We ran DFT-LDA on SrAlInSnO6 (R3) (remark: doubtful: it includes the strain energy of another functional's geometry) and found that its energy of mixing ΔE_mix (reference states: SrIn2SnO6 and SrAl2SnO6, both in space group R3) is 0.437 meV/atom.